Simulation summary

r2SCAN+rVV10 run on SrCaTe2 (P4/mmm) finished: strontium phonon band centre = 117 cm⁻¹, calcium phonon band centre = 140 cm⁻¹, tellurium phonon band centre = 91 cm⁻¹
r²SCAN run on SrAgO2 (C2/m) finished: silver phonon band centre = 143 cm⁻¹, strontium phonon band centre = 137 cm⁻¹, oxygen phonon band centre = 359 cm⁻¹
r²SCAN run on tetragonal barium tungsten oxide finished: barium phonon band centre = 102 cm⁻¹, tungsten phonon band centre = 191 cm⁻¹, oxygen phonon band centre = 438 cm⁻¹
r2SCAN+U run on Mn2VF6 (P42/mnm) finished: manganese phonon band centre = 201 cm⁻¹, vanadium phonon band centre = 259 cm⁻¹, fluorine phonon band centre = 274 cm⁻¹